First-principles data

half-Heusler LaPtBi (F-43m) by DFT (r2SCAN) → bulk modulus B<sub>0</sub> 85 GPa
Ba2 Cd2 Cu2 S5 (C2/m) by r²SCAN+rVV10 → bulk modulus B<sub>0</sub> 53 GPa
Cd1 Ga1 Sb1 Te1 (R3m) by r²SCAN+rVV10 → bulk modulus B<sub>0</sub> 48 GPa
B2 La3 N4 (Immm) by r²SCAN+rVV10 → bulk modulus B<sub>0</sub> 148 GPa
Tl1 Y3 (Pm-3m) by DFT (r2SCAN) → bulk modulus B<sub>0</sub> 49 GPa
Ba1 Hf7 O16 Ru1 (P1) by DFT (r2SCAN) → bulk modulus B<sub>0</sub> 179 GPa
Ca1 Mg4 Zn1 (P6<sub>3</sub>/mmc) by DFT (r2SCAN) → bulk modulus B<sub>0</sub> 38 GPa
Re2 Ti1 W1 (Fm-3m) by DFT-LDA → bulk modulus B<sub>0</sub> 323 GPa